## trigonal HgZnS2 (space group P3m1, No. 156), under biaxial strain of -1% in the (10-10) plane
PBE+D3(BJ) results
volume: 22.6 Å³ per atom